DFT results

Compound & Symmetry & Theory & Remark & Cu2CdGeSTe3–Ag2CdGeSTe3 mixing energy (Cm endmembers as reference) [meV per atom] \\
\hline
triclinic Cd2Ag3CuGe2S2Te6 & P1 & WC & doubtful: it includes the strain energy of another functional's geometry & 2.499 \\